Calculated properties

Formula	Symmetry	Theory	Result
orthorhombic Cu2Ir2La3Ge4	Immm, #71	DFT-r2SCAN	electric field gradient (EFG) V_zz at copper nuclei 6.12 ×10²¹ V/m²; asymmetry parameter η of the Cu EFG tensor 0.37; modulus of the copper nuclear quadrupole coupling e²Qq/h 32.5 MHz; Cu NQR frequency ν_NQR (highest line) 16.6 MHz
cubic CuPtNb6	Pm-3, #200	DFT-r2SCAN	electric field gradient (EFG) V_zz at niobium nuclei 9.16 ×10²¹ V/m²; asymmetry parameter η of the Nb EFG tensor 0.46; modulus of the niobium nuclear quadrupole coupling e²Qq/h 70.8 MHz; Nb NQR frequency ν_NQR (highest line) 11.6 MHz; electric field gradient (EFG) V_zz at platinum nuclei 0.00 ×10²¹ V/m²; electric field gradient (EFG) V_zz at copper nuclei 0.00 ×10²¹ V/m²
triclinic C18H18Eu2N2O22	P-1, #2	r2SCAN+rVV10	electric field gradient (EFG) V_zz at nitrogen nuclei -2.30 ×10²¹ V/m²; asymmetry parameter η of the N EFG tensor 0.91; modulus of the nitrogen nuclear quadrupole coupling e²Qq/h 1.14 MHz; N NQR frequency ν_NQR (highest line) 1.11 MHz
trigonal Zn4B2S6O25	P-3, #147	DFT-r2SCAN	electric field gradient (EFG) V_zz at boron nuclei -0.91 ×10²¹ V/m²; asymmetry parameter η of the B EFG tensor 0.00; modulus of the boron nuclear quadrupole coupling e²Qq/h 0.896 MHz; B NQR frequency ν_NQR (highest line) 0.448 MHz; electric field gradient (EFG) V_zz at sulfur nuclei 2.29 ×10²¹ V/m²; asymmetry parameter η of the S EFG tensor 0.51
tetragonal Zn5ScLa4	P4/mmm, #123	DFT-r2SCAN	electric field gradient (EFG) V_zz at scandium nuclei 2.15 ×10²¹ V/m²; asymmetry parameter η of the Sc EFG tensor 0.00; modulus of the scandium nuclear quadrupole coupling e²Qq/h 11.4 MHz; Sc NQR frequency ν_NQR (highest line) 2.45 MHz
CsK2TaPo4	I-42m	r2SCAN+rVV10	electric field gradient (EFG) V_zz at cesium nuclei -7.56 ×10²¹ V/m²; asymmetry parameter η of the Cs EFG tensor 0.00; modulus of the cesium nuclear quadrupole coupling e²Qq/h 0.627 MHz; Cs NQR frequency ν_NQR (highest line) 0.134 MHz; electric field gradient (EFG) V_zz at potassium nuclei -2.00 ×10²¹ V/m²; asymmetry parameter η of the K EFG tensor 0.28
Y3Mg3IrPtCu	P-6	DFT-r2SCAN	electric field gradient (EFG) V_zz at copper nuclei 1.09 ×10²¹ V/m²; asymmetry parameter η of the Cu EFG tensor 0.00; modulus of the copper nuclear quadrupole coupling e²Qq/h 5.78 MHz; Cu NQR frequency ν_NQR (highest line) 2.89 MHz
hexagonal AlCuHf4N2	P-6m2, #187	DFT-r2SCAN	electric field gradient (EFG) V_zz at copper nuclei -9.43 ×10²¹ V/m²; asymmetry parameter η of the Cu EFG tensor 0.00; modulus of the copper nuclear quadrupole coupling e²Qq/h 50.2 MHz; Cu NQR frequency ν_NQR (highest line) 25.1 MHz; electric field gradient (EFG) V_zz at aluminum nuclei -4.54 ×10²¹ V/m²; asymmetry parameter η of the Al EFG tensor 0.00
monoclinic V3GaO9	C2/c, #15	DFT-r2SCAN	electric field gradient (EFG) V_zz at gallium nuclei 1.74 ×10²¹ V/m²; asymmetry parameter η of the Ga EFG tensor 0.96; modulus of the gallium nuclear quadrupole coupling e²Qq/h 7.18 MHz; Ga NQR frequency ν_NQR (highest line) 4.10 MHz
trigonal GaCdIO6	P-31c, #163	DFT-r2SCAN	electric field gradient (EFG) V_zz at iodine nuclei 2.34 ×10²¹ V/m²; asymmetry parameter η of the I EFG tensor 0.00; modulus of the iodine nuclear quadrupole coupling e²Qq/h 38.9 MHz; I NQR frequency ν_NQR (highest line) 11.7 MHz; electric field gradient (EFG) V_zz at oxygen nuclei 13.7 ×10²¹ V/m²; asymmetry parameter η of the O EFG tensor 0.66
Ca3AuN	Pnma	DFT-r2SCAN	electric field gradient (EFG) V_zz at nitrogen nuclei -0.05 ×10²¹ V/m²; asymmetry parameter η of the N EFG tensor 0.84; modulus of the nitrogen nuclear quadrupole coupling e²Qq/h 0.024 MHz; N NQR frequency ν_NQR (highest line) 0.023 MHz
tetragonal In4Rh5V	P4/mmm, #123	DFT-r2SCAN	electric field gradient (EFG) V_zz at vanadium nuclei -4.00 ×10²¹ V/m²; asymmetry parameter η of the V EFG tensor 0.13; modulus of the vanadium nuclear quadrupole coupling e²Qq/h 5.03 MHz; V NQR frequency ν_NQR (highest line) 1.08 MHz
orthorhombic Nb3Ti2B6	Cmmm, #65	DFT-r2SCAN	electric field gradient (EFG) V_zz at titanium nuclei -1.05 ×10²¹ V/m²; asymmetry parameter η of the Ti EFG tensor 0.73; modulus of the titanium nuclear quadrupole coupling e²Qq/h 6.26 MHz; Ti NQR frequency ν_NQR (highest line) 1.27 MHz
trigonal SnCr2Tl2S6	P-31m, #162	DFT-r2SCAN	electric field gradient (EFG) V_zz at thallium nuclei -12.0 ×10²¹ V/m²; asymmetry parameter η of the Tl EFG tensor 0.01; electric field gradient (EFG) V_zz at chromium nuclei 0.42 ×10²¹ V/m²; asymmetry parameter η of the Cr EFG tensor 0.50; modulus of the chromium nuclear quadrupole coupling e²Qq/h 1.52 MHz; Cr NQR frequency ν_NQR (highest line) 0.793 MHz
tetragonal Ga3Ir4TiLa2	P-4m2, #115	DFT-r2SCAN	electric field gradient (EFG) V_zz at lanthanum nuclei 1.36 ×10²¹ V/m²; asymmetry parameter η of the La EFG tensor 0.85; modulus of the lanthanum nuclear quadrupole coupling e²Qq/h 6.75 MHz; La NQR frequency ν_NQR (highest line) 1.33 MHz; electric field gradient (EFG) V_zz at titanium nuclei 0.74 ×10²¹ V/m²; asymmetry parameter η of the Ti EFG tensor 0.00
monoclinic BiLaSe3	P21/m, #11	r2SCAN+rVV10	electric field gradient (EFG) V_zz at lanthanum nuclei -6.50 ×10²¹ V/m²; asymmetry parameter η of the La EFG tensor 0.96; modulus of the lanthanum nuclear quadrupole coupling e²Qq/h 32.4 MHz; La NQR frequency ν_NQR (highest line) 6.25 MHz; electric field gradient (EFG) V_zz at bismuth nuclei -11.7 ×10²¹ V/m²; asymmetry parameter η of the Bi EFG tensor 0.01
rhombohedral Sr6CaHfB6O18	R-3, #148	DFT-r2SCAN	electric field gradient (EFG) V_zz at boron nuclei 2.65 ×10²¹ V/m²; asymmetry parameter η of the B EFG tensor 0.36; modulus of the boron nuclear quadrupole coupling e²Qq/h 2.60 MHz; B NQR frequency ν_NQR (highest line) 1.33 MHz
NiGa3	Pnma	DFT-r2SCAN	electric field gradient (EFG) V_zz at nickel nuclei -0.84 ×10²¹ V/m²; asymmetry parameter η of the Ni EFG tensor 0.13; modulus of the nickel nuclear quadrupole coupling e²Qq/h 3.31 MHz; Ni NQR frequency ν_NQR (highest line) 1.66 MHz
rhombohedral Sn2VNb4	R-3m, #166	DFT-r2SCAN	electric field gradient (EFG) V_zz at vanadium nuclei -4.05 ×10²¹ V/m²; asymmetry parameter η of the V EFG tensor 0.00; modulus of the vanadium nuclear quadrupole coupling e²Qq/h 5.09 MHz; V NQR frequency ν_NQR (highest line) 1.09 MHz; electric field gradient (EFG) V_zz at tin nuclei 2.75 ×10²¹ V/m²; asymmetry parameter η of the Sn EFG tensor 0.00
cubic CdK6Br8	Fm-3m, #225	r2SCAN+rVV10	electric field gradient (EFG) V_zz at potassium nuclei 0.98 ×10²¹ V/m²; asymmetry parameter η of the K EFG tensor 0.63; modulus of the potassium nuclear quadrupole coupling e²Qq/h 1.42 MHz; K NQR frequency ν_NQR (highest line) 0.757 MHz; electric field gradient (EFG) V_zz at cadmium nuclei 0.00 ×10²¹ V/m²
trigonal AgLiBr2	P3m1, #156	r2SCAN+rVV10	electric field gradient (EFG) V_zz at lithium nuclei 0.006 ×10²¹ V/m²; asymmetry parameter η of the Li EFG tensor 0.00; modulus of the lithium nuclear quadrupole coupling e²Qq/h 0.0056 MHz; Li NQR frequency ν_NQR (highest line) 0.0028 MHz; electric field gradient (EFG) V_zz at silver nuclei -2.14 ×10²¹ V/m²; asymmetry parameter η of the Ag EFG tensor 0.00
monoclinic VCaBaF7	P21/c, #14	r2SCAN+U	electric field gradient (EFG) V_zz at barium nuclei 6.97 ×10²¹ V/m²; asymmetry parameter η of the Ba EFG tensor 0.37; modulus of the barium nuclear quadrupole coupling e²Qq/h 39.8 MHz; Ba NQR frequency ν_NQR (highest line) 20.3 MHz; electric field gradient (EFG) V_zz at calcium nuclei 2.53 ×10²¹ V/m²; asymmetry parameter η of the Ca EFG tensor 0.37
tetragonal W4Ta5Ti	P4/mmm, #123	DFT-r2SCAN	electric field gradient (EFG) V_zz at titanium nuclei 0.76 ×10²¹ V/m²; asymmetry parameter η of the Ti EFG tensor 0.00; modulus of the titanium nuclear quadrupole coupling e²Qq/h 4.52 MHz; Ti NQR frequency ν_NQR (highest line) 0.968 MHz
orthorhombic Ga2ZnCa	Cmcm, #63	DFT-r2SCAN	electric field gradient (EFG) V_zz at calcium nuclei 0.49 ×10²¹ V/m²; asymmetry parameter η of the Ca EFG tensor 0.80; modulus of the calcium nuclear quadrupole coupling e²Qq/h 0.482 MHz; Ca NQR frequency ν_NQR (highest line) 0.096 MHz; electric field gradient (EFG) V_zz at zinc nuclei -0.77 ×10²¹ V/m²; asymmetry parameter η of the Zn EFG tensor 0.33
hexagonal CuZr3Sc3Te2	P-62m, #189	DFT-r2SCAN	electric field gradient (EFG) V_zz at tellurium nuclei -8.07 ×10²¹ V/m²; asymmetry parameter η of the Te EFG tensor 0.00
Hf4NiCuP2	Pm	DFT-r2SCAN	electric field gradient (EFG) V_zz at nickel nuclei -3.16 ×10²¹ V/m²; asymmetry parameter η of the Ni EFG tensor 0.64; modulus of the nickel nuclear quadrupole coupling e²Qq/h 12.4 MHz; Ni NQR frequency ν_NQR (highest line) 6.60 MHz; electric field gradient (EFG) V_zz at copper nuclei 3.27 ×10²¹ V/m²; asymmetry parameter η of the Cu EFG tensor 0.89
Cs2RbInCl6	Pmmn	r2SCAN+rVV10	electric field gradient (EFG) V_zz at cesium nuclei 3.02 ×10²¹ V/m²; asymmetry parameter η of the Cs EFG tensor 0.40; modulus of the cesium nuclear quadrupole coupling e²Qq/h 0.251 MHz; Cs NQR frequency ν_NQR (highest line) 0.053 MHz; electric field gradient (EFG) V_zz at rubidium nuclei -1.79 ×10²¹ V/m²; asymmetry parameter η of the Rb EFG tensor 0.99
AgNO2	C2	r2SCAN+rVV10	electric field gradient (EFG) V_zz at silver nuclei 13.4 ×10²¹ V/m²; asymmetry parameter η of the Ag EFG tensor 0.88; electric field gradient (EFG) V_zz at nitrogen nuclei -9.39 ×10²¹ V/m²; asymmetry parameter η of the N EFG tensor 0.19; modulus of the nitrogen nuclear quadrupole coupling e²Qq/h 4.64 MHz; N NQR frequency ν_NQR (highest line) 3.70 MHz
monoclinic C8H14N2O7S2	P2/c, #13	r2SCAN+rVV10	electric field gradient (EFG) V_zz at nitrogen nuclei -10.1 ×10²¹ V/m²; asymmetry parameter η of the N EFG tensor 0.70; modulus of the nitrogen nuclear quadrupole coupling e²Qq/h 5.01 MHz; N NQR frequency ν_NQR (highest line) 4.64 MHz; electric field gradient (EFG) V_zz at sulfur nuclei -23.1 ×10²¹ V/m²; asymmetry parameter η of the S EFG tensor 0.78
Zr6Os7Al16	Fm-3m	DFT-r2SCAN	electric field gradient (EFG) V_zz at zirconium nuclei 10.0 ×10²¹ V/m²; asymmetry parameter η of the Zr EFG tensor 0.00; modulus of the zirconium nuclear quadrupole coupling e²Qq/h 42.6 MHz; Zr NQR frequency ν_NQR (highest line) 12.8 MHz
monoclinic FeNaSe2	C2/c, #15	DFT-r2SCAN	electric field gradient (EFG) V_zz at selenium nuclei -10.2 ×10²¹ V/m²; asymmetry parameter η of the Se EFG tensor 0.50
tetragonal ZnPd2	I4/mmm, #139	DFT-r2SCAN	electric field gradient (EFG) V_zz at palladium nuclei 1.55 ×10²¹ V/m²; asymmetry parameter η of the Pd EFG tensor 0.00; modulus of the palladium nuclear quadrupole coupling e²Qq/h 24.8 MHz; Pd NQR frequency ν_NQR (highest line) 7.44 MHz; electric field gradient (EFG) V_zz at zinc nuclei -0.87 ×10²¹ V/m²; asymmetry parameter η of the Zn EFG tensor 0.00